First-principles data

cubic TiN (100)/tetragonal K2HgO2 (001) stack by r²SCAN+rVV10 (remark: this method failed a lab check: work of separation) → W_sep 0.347 J/m^2
Sc3ZnO [Pm-3m] by DFT (r2SCAN) → mass per unit volume 4.37 g/cm³, E_hull (compound itself excluded from the hull) -53 meV/atom, cohesive energy per atom 4.80 eV atom⁻¹, D(EF) 0.42 per eV per atom
Im-3m W(110) on F-43m BAs(110) by r²SCAN+rVV10 → shortest nearest-neighbour distance across the interface 2.16 angstrom, interface dipole barrier 0.142 eV
InAs/GaAs0.25Sb0.75 on InP(001) by HSE06 with spin–orbit coupling → barrier height for electrons going from InAs to GaAs0.25Sb0.75 0.790 eV, barrier height for holes going from InAs to GaAs0.25Sb0.75 -0.475 eV, theoretical energy gap of InAs 0.319 eV, theoretical energy gap of GaAs0.25Sb0.75 0.634 eV
trigonal SnS2 (0001) on top of cubic Cs2SnCl6 (111) by r²SCAN+rVV10 with HSE06 band edges → barrier height for holes going from SnS2 to Cs2SnCl6 0.592 eV, barrier height for electrons going from Cs2SnCl6 to SnS2 -1.04 eV
Na2FeAlO4 [P4_1] by r²SCAN+U → average volume per atom 13.2 Å³ per atom
hexagonal ZnS (10-10) [4H polytype] on top of monoclinic AlNbO4 (001) by r²SCAN+rVV10 with HSE06 band edges → barrier height for holes going from ZnS to AlNbO4 2.21 eV, barrier height for electrons going from AlNbO4 to ZnS 0.536 eV
trigonal Ta2C (10-10) on hexagonal InN (10-10), coincidence cell 2 by r²SCAN+rVV10 with HSE06 band edges (remark: this method failed a lab check: a barrier's change between two metals on one substrate) → electron barrier height -0.734 eV, hole barrier height 1.42 eV
hexagonal Cd (0001)/cubic C (111) stack by r²SCAN+rVV10 → shortest nearest-neighbour distance across the interface 2.36 angstrom, interface dipole barrier -1.11 eV
Si0.8Ti0.2O1.45N0.36 on top of GaN by r²SCAN with hybrid band edges (remark: a learned potential made the glass; this method failed a lab check: barrier for electrons) → barrier height for electrons going from GaN to Si0.8Ti0.2O1.45N0.36 2.77 eV
Fm-3m CaF2(111) on C2/c PrNbO4(22-1) by r²SCAN+rVV10 with HSE06 band edges (remark: 4f levels left out) → barrier height for holes going from CaF2 to PrNbO4 -2.47 eV, barrier height for electrons going from PrNbO4 to CaF2 1.78 eV
ordered Ir2ZnGa0.5Al0.5 [P4/mmm] by DFT (r2SCAN) → formation energy per atom -0.53 eV atom⁻¹